Computed values

When hexagonal sodium gallium germanide NaGaGe (P6₃/mmc) is calculated with r²SCAN, the rate of change of the band gap with pressure is 4.1 meV/GPa, the computed bandgap volume deformation potential α_V is -0.12 eV, the computed logarithmic volume derivative of the minimum direct bandgap is -0.23 eV and the bulk modulus of elasticity is 27.8 GPa.
We ran r2SCAN+rVV10 on monoclinic potassium iron zirconium selenide KFeZrSe₃ (P2₁/m) and found that its effective electron mass in the b direction is 0.34 mₑ, its electron effective mass m_e* along the a direction is 2.2 mₑ and its effective mass of electrons along the ab-plane normal is 28 mₑ.
We ran r2SCAN+rVV10 on triclinic potassium gold indium chloride K₂AuInCl₆ (P1) and found that its formation energy per atom is -1.55 eV per atom.
We ran r²SCAN on tetragonal intermetallic CaAgGa₃ (I4mm) (remark: metallic, and in good metals electrons carry most of the heat) and found that its B/G is 2.51, its longitudinal elastic wave velocity (v_l) is 4.09 km s⁻¹, its transverse sound velocity is 2.09 km s⁻¹, its Debye sound velocity v_D is 2.34 km s⁻¹, its θ_Debye is 257 K and its lower limit of lattice thermal conductivity is 0.63 W m⁻¹ K⁻¹.